Computed values

| compound | space group | method | r2SCAN mean plasma frequency ω_p [eV] |
|---|---|---|---|
| SiTe2 | P-3m1 | r2SCAN, from the Fermi surface | 3.76 |